Rb2Na2GeS4 in C2/c / r²SCAN+rVV10 shifted to the HSE06 gap / threshold energy for direct absorption of 1 per micrometer: 3.87 eV / calculated excess of the optical onset over the energy gap: 0.34 eV / threshold energy for direct absorption of 10 per micrometer: 4.28 eV / linear absorption coefficient (direct transitions, 589 nm): 0.00 per μm / ideal PCE at 0.5 μm absorber thickness (direct transitions only): 0.3 %